Relaxed structures from a DFT study of one In atom on free-standing pristine monolayer h-BN, at 4% biaxial tension

They can include metastable forms and reference structures, such as a clean host or a free molecule. Learned potentials proposed many of the starting structures, and made any amorphous part.

A slab (B36InN36, net moment 1 μB), relaxed in r2SCAN+rVV10:
73
Lattice="15.5963 0 0 -7.7981 13.5068 0 0 0 14" pbc="T T F"
N -5.193 12.018 5.543
N 5.191 12.018 5.542
N 1.3 0.767 5.564
N 3.899 0.765 5.558
N 6.498 0.765 5.558
N 9.096 0.765 5.558
N 11.695 0.765 5.559
N 14.294 0.767 5.565
B -0.001 1.518 5.56
B 2.601 1.517 5.562
B 5.198 1.515 5.56
B 7.797 1.515 5.56
B 10.395 1.515 5.56
B 12.992 1.517 5.563
N -0.001 3.016 5.559
N 2.599 3.017 5.561
N 5.198 3.016 5.561
N 7.797 3.016 5.561
N 10.396 3.016 5.561
N 12.995 3.017 5.561
B -1.302 3.767 5.56
B 1.3 3.767 5.56
B 3.899 3.767 5.561
B 6.497 3.766 5.561
B 9.096 3.766 5.561
B 11.695 3.767 5.561
N -1.301 5.267 5.56
N 1.299 5.267 5.56
N 3.898 5.267 5.561
N 6.497 5.267 5.562
N 9.096 5.267 5.562
N 11.695 5.267 5.561
B -2.601 6.018 5.56
B -0.001 6.018 5.56
B 2.599 6.018 5.56
B 5.198 6.017 5.561
B 7.797 6.016 5.563
B 10.396 6.017 5.561
N -2.601 7.518 5.56
N -0.001 7.518 5.559
N 2.598 7.518 5.559
N 5.198 7.518 5.561
N 7.797 7.518 5.564
N 10.396 7.518 5.561
B -3.9 8.268 5.56
B -1.301 8.268 5.559
B 1.298 8.269 5.559
B 3.897 8.268 5.56
B 6.497 8.266 5.563
B 9.097 8.266 5.563
N -3.9 9.769 5.556
N -1.301 9.769 5.557
N 1.298 9.769 5.557
N 3.897 9.769 5.556
N 6.497 9.769 5.564
N 9.096 9.769 5.565
B -5.195 10.521 5.556
B -2.599 10.52 5.556
B -0.001 10.519 5.558
B 2.597 10.52 5.557
B 5.193 10.521 5.555
B 7.797 10.509 5.568
N -2.599 12.02 5.554
N -0.001 12.02 5.557
N 2.596 12.02 5.554
N 7.797 12.02 5.595
B -6.486 12.772 5.584
B -3.897 12.77 5.552
B -1.3 12.77 5.557
B 1.298 12.771 5.557
B 3.894 12.77 5.552
B 6.484 12.772 5.583
In 7.796 12.484 8.458

A slab (B36InN36, net moment 1 μB), relaxed in r2SCAN+rVV10:
73
Lattice="15.5963 0 0 -7.7981 13.5068 0 0 0 14" pbc="T T F"
N 0.012 3.004 5.542
N 5.204 11.997 5.542
N 1.313 0.746 5.564
N 3.911 0.747 5.561
N 6.51 0.747 5.56
N 9.108 0.747 5.561
N 11.708 0.747 5.565
N 14.307 0.747 5.595
B 0.018 1.508 5.584
B 2.613 1.499 5.562
B 5.21 1.498 5.561
B 7.809 1.497 5.561
B 10.406 1.498 5.563
B 12.999 1.502 5.568
N 2.611 2.998 5.559
N 5.21 2.998 5.561
N 7.809 2.998 5.561
N 10.408 2.998 5.564
N 13.007 2.998 5.564
B 3.91 3.749 5.56
B 6.509 3.749 5.561
B 9.107 3.749 5.562
B 11.706 3.75 5.563
B -1.286 3.751 5.555
B 1.312 3.751 5.552
N -1.289 5.25 5.556
N 3.91 5.249 5.558
N 6.509 5.249 5.56
N 9.108 5.248 5.561
N 11.708 5.248 5.561
N 1.311 5.25 5.554
B -2.589 6 5.56
B 0.012 6 5.556
B 2.61 6 5.557
B 5.209 5.999 5.559
B 7.808 5.999 5.561
B 10.408 5.999 5.561
N -2.589 7.5 5.559
N 0.01 7.5 5.557
N 2.61 7.5 5.557
N 5.209 7.499 5.558
N 7.809 7.499 5.561
N 10.408 7.499 5.56
B -3.888 8.25 5.56
B 3.909 8.249 5.557
B 6.509 8.249 5.56
B 9.108 8.249 5.561
B -1.289 8.25 5.559
B 1.31 8.25 5.557
N 3.908 9.749 5.554
N 6.509 9.75 5.558
N 9.109 9.75 5.561
N -3.889 9.751 5.56
N -1.289 9.751 5.559
N 1.31 9.751 5.557
B -5.188 10.5 5.56
B -2.589 10.501 5.56
B 0.011 10.501 5.558
B 2.61 10.5 5.556
B 5.207 10.499 5.552
B 7.809 10.497 5.562
N -5.188 12.002 5.558
N -2.589 12.002 5.56
N 0.011 12.002 5.559
N 2.609 12.002 5.556
N 7.811 12 5.565
B 3.908 12.748 5.555
B 6.503 12.74 5.584
B -6.485 12.751 5.56
B -3.887 12.753 5.56
B -1.289 12.753 5.56
B 1.31 12.752 5.559
In 14.727 0.509 8.458

A slab (B36InN36, net moment 1 μB), relaxed in r2SCAN+rVV10:
73
Lattice="15.5963 0 0 -7.7981 13.5068 0 0 0 14" pbc="T T F"
N 14.285 0.728 5.54
N 1.294 5.242 5.54
B 2.594 5.989 5.549
B 6.49 12.736 5.549
N 1.295 0.731 5.562
N 3.893 0.733 5.556
N 6.492 0.733 5.557
N 9.091 0.733 5.557
N 11.69 0.733 5.554
B -0.012 1.471 5.581
B 2.595 1.482 5.557
B 5.193 1.484 5.557
B 7.792 1.484 5.558
B 10.391 1.483 5.557
B 12.989 1.479 5.553
N -0.007 2.984 5.593
N 2.596 2.984 5.562
N 5.193 2.985 5.558
N 7.792 2.985 5.558
N 10.391 2.985 5.558
N 12.99 2.984 5.562
B -1.315 3.74 5.566
B 1.301 3.746 5.581
B 3.896 3.737 5.559
B 6.493 3.736 5.558
B 9.091 3.735 5.559
B 11.688 3.735 5.561
N -1.307 5.235 5.562
N 3.893 5.236 5.556
N 6.492 5.236 5.558
N 9.091 5.236 5.559
N 11.69 5.235 5.561
B -2.608 5.987 5.56
B -0.004 5.989 5.553
B 5.192 5.986 5.557
B 7.791 5.986 5.558
B 10.39 5.986 5.56
N -2.606 7.486 5.558
N -0.007 7.487 5.553
N 2.593 7.488 5.551
N 5.192 7.487 5.555
N 7.791 7.486 5.558
N 10.391 7.486 5.559
B -3.906 8.237 5.559
B -1.306 8.237 5.557
B 1.294 8.238 5.554
B 3.893 8.238 5.554
B 6.491 8.237 5.557
B 9.091 8.237 5.558
N -3.906 9.737 5.558
N -1.307 9.737 5.557
N 1.293 9.738 5.555
N 3.892 9.738 5.554
N 6.492 9.737 5.555
N 9.091 9.737 5.558
B -5.206 10.487 5.558
B -2.606 10.487 5.558
B -0.007 10.488 5.556
B 2.593 10.488 5.555
B 5.191 10.487 5.554
B 7.791 10.487 5.558
N -5.205 11.987 5.558
N -2.606 11.988 5.557
N -0.007 11.989 5.556
N 2.592 11.989 5.555
N 5.191 11.987 5.551
N 7.791 11.988 5.556
B -6.505 12.735 5.559
B -3.906 12.738 5.557
B -1.306 12.739 5.557
B 1.293 12.739 5.556
B 3.892 12.738 5.554
In 0.39 2.753 8.46

A slab (B36InN36, net moment 1 μB), relaxed in r2SCAN+rVV10:
73
Lattice="15.5963 0 0 -7.7981 13.5068 0 0 0 14" pbc="T T F"
N 3.895 0.748 5.542
N 14.28 0.748 5.543
N 1.289 0.749 5.597
N 6.49 0.749 5.554
N 9.088 0.749 5.558
N 11.685 0.749 5.555
B -0.024 1.501 5.585
B 2.603 1.501 5.586
B 5.192 1.5 5.552
B 7.789 1.5 5.558
B 10.386 1.5 5.558
B 12.983 1.499 5.553
N -0.012 3.003 5.567
N 2.59 3.003 5.565
N 5.19 3.001 5.559
N 7.788 3.001 5.559
N 10.387 3.001 5.559
N 12.985 3.001 5.56
B -1.314 3.753 5.564
B 1.29 3.754 5.562
B 3.892 3.753 5.563
B 6.489 3.751 5.561
B 9.087 3.751 5.56
B 11.686 3.751 5.561
N -1.311 5.253 5.562
N 1.289 5.252 5.56
N 3.89 5.253 5.562
N 6.489 5.252 5.562
N 9.087 5.252 5.561
N 11.686 5.252 5.562
B -2.611 6.003 5.562
B -0.012 6.003 5.561
B 2.59 6.003 5.561
B 5.19 6.003 5.562
B 7.788 6.002 5.562
B 10.387 6.002 5.562
N -2.61 7.503 5.562
N -0.011 7.503 5.561
N 2.589 7.503 5.561
N 5.189 7.503 5.562
N 7.788 7.503 5.562
N 10.387 7.503 5.562
B -3.91 8.253 5.562
B -1.311 8.253 5.561
B 1.289 8.254 5.561
B 3.889 8.253 5.561
B 6.488 8.253 5.562
B 9.087 8.252 5.563
N -3.91 9.754 5.562
N -1.31 9.754 5.56
N 1.289 9.754 5.56
N 3.889 9.754 5.56
N 6.488 9.754 5.562
N 9.088 9.754 5.564
B -5.208 10.502 5.564
B -2.609 10.504 5.56
B -0.01 10.504 5.56
B 2.589 10.504 5.56
B 5.188 10.504 5.56
B 7.787 10.502 5.563
N -5.209 12.005 5.565
N -2.609 12.005 5.557
N -0.01 12.005 5.558
N 2.589 12.005 5.558
N 5.188 12.005 5.557
N 7.788 12.005 5.565
B -6.509 12.745 5.568
B -3.905 12.757 5.556
B -1.309 12.756 5.557
B 1.289 12.756 5.558
B 3.887 12.756 5.557
B 6.484 12.757 5.556
In 1.297 1.201 8.458

A slab (B36InN36, net moment 1 μB), relaxed in r2SCAN+rVV10:
73
Lattice="15.5963 0 0 -7.7981 13.5068 0 0 0 14" pbc="T T F"
N 12.994 3.009 5.541
N 7.802 12.002 5.542
N 1.299 0.751 5.564
N 3.898 0.751 5.56
N 6.497 0.751 5.56
N 9.095 0.751 5.56
N 11.693 0.751 5.565
N 14.296 0.751 5.595
B 0.008 1.506 5.567
B 2.601 1.502 5.562
B 5.198 1.502 5.56
B 7.796 1.502 5.56
B 10.393 1.503 5.562
B 12.989 1.512 5.583
N -0.001 3.002 5.564
N 2.599 3.002 5.563
N 5.198 3.002 5.561
N 7.797 3.002 5.56
N 10.396 3.003 5.558
B -1.304 3.755 5.554
B 1.3 3.754 5.562
B 3.899 3.753 5.562
B 6.498 3.753 5.56
B 9.097 3.753 5.56
B 11.695 3.756 5.551
N -1.301 5.254 5.556
N 1.299 5.253 5.56
N 3.898 5.253 5.561
N 6.497 5.253 5.56
N 9.097 5.253 5.558
N 11.695 5.255 5.553
B -2.601 6.005 5.556
B -0.002 6.004 5.559
B 2.599 6.003 5.56
B 5.198 6.003 5.56
B 7.797 6.004 5.559
B 10.396 6.004 5.557
N -2.6 7.505 5.557
N -0.001 7.504 5.559
N 2.598 7.504 5.56
N 5.198 7.504 5.56
N 7.797 7.504 5.558
N 10.397 7.504 5.557
B -3.9 8.254 5.557
B -1.301 8.255 5.558
B 1.299 8.254 5.559
B 3.898 8.253 5.56
B 6.498 8.254 5.559
B 9.098 8.254 5.557
N -3.899 9.755 5.556
N -1.3 9.756 5.558
N 1.299 9.755 5.559
N 3.898 9.754 5.56
N 6.498 9.754 5.558
N 9.098 9.754 5.553
B -5.199 10.504 5.556
B -2.6 10.506 5.558
B -0.001 10.506 5.559
B 2.598 10.504 5.559
B 5.198 10.502 5.561
B 7.799 10.503 5.551
N -5.199 12.006 5.555
N -2.6 12.007 5.558
N -0.001 12.007 5.559
N 2.598 12.006 5.558
N 5.196 12.004 5.564
B 6.503 12.745 5.583
B -6.498 12.753 5.554
B -3.9 12.756 5.559
B -1.301 12.757 5.559
B 1.297 12.757 5.559
B 3.896 12.755 5.56
In 13.892 0.515 8.459
